First-principles data

formula, case, theory, remark, "surface segregation energy, substitutional solute in bulk Mo to the Mo fracture surface, negative if bound [eV]"
Nb segregant at the N-terminated Mo(110)/WC-type TaN(0001) coincidence interface, "one solute atom per 1.05 nm², matched at 15:14 surface cells, rotated by 0.4°, TaN strained by 1.4% and -0.7%", r²SCAN, "not checked against measurements; an idealized interface, with no sites tried inside the TaN; the fracture surfaces are metastable", -0.22